## the reaction SiH2Cl2* → SiHCl2* + H* on Mo(111)
optB88-vdW//rev-vdW-DF2 results
remark: not checked against measurements
ΔE_rxn (species adsorbed separately): -0.86 eV

## Al on Ru's site in a stack of amorphous HfO2 between Ru(0001) electrodes, in the electrode's outer plane at interface 1, at a site bonded to 1 Hf + 9 Ru, 10.5×10¹³ per cm²
hybrid DFT (HSE06) results
remark: one site in one model; run without spin; only its sign was checked against measurements
ΔSBH for electrons (positive = increase in effective work function): -0.08 eV

## an adlayer of NO on Si-terminated C49-TiSi2(021) (axes a < c < b), 1.36 nm² cell
r²SCAN+rVV10//rev-vdW-DF2 results
remark: not checked against measurements; the surface itself rearranges; at best metastable in rev-vdW-DF2
E_ads per adsorbate at 0.7 nm⁻² (average, negative = bound): -2.70 eV
E_ads per adsorbate at 7.4 nm⁻² (average, negative = bound): -2.40 eV
E_ads per adsorbate at 8.8 nm⁻² (average, negative = bound): -2.30 eV

## SiH3(NiPr2) adsorbed on bare amorphous InGaZnO4, coverage 0.86 per nm², intact
RPBE-D3//r²SCAN+rVV10 results
remark: not checked against measurements; partly dissociated, with a bond stretched by over 18%; one small patch, and a learned potential made the glass; at best metastable, as a reacted form is lower in r2SCAN+rVV10; a bond of the surface opens
adsorption energy E_ads (negative = exothermic): -1.37 eV